S1 Te1 Zn2 (R3m), under uniaxial strain of +2.25% in the [0001] direction; vdW-DF-cx; volume: 24.0 Å³/atom
Br3 N1 Sc2 (Ibam), under 3 GPa; SevenNet-0+D3(BJ) (machine-learned potential); volume: 19.6 Å³/atom